First-principles data

HSE06 hybrid DFT run on SrPdMnSiGe [No. 5] (remark: doubtful) finished: ΔH_mix relative to SrPdMnGe2 (I-4m2) and SrPdMnSi2 (I-4m2) = -0.056 meV/atom